Within DD-PBE0 on HSE06 geometries, substitutional sodium on the aluminum site (Na_Al) in aluminium nitride (charge +2, spin 1, about C3v symmetry, nucleus: Al with 4 N at 1.89 Å, 6.08 Å from the atom with the most spin) (remark: the ground state is unsure; may be spin-contaminated) is found to have a quadrupole coupling eQVzz/h of ²⁷Al of 0.59 MHz and a net spin on the atom (in its Voronoi cell) of 0.004 electrons.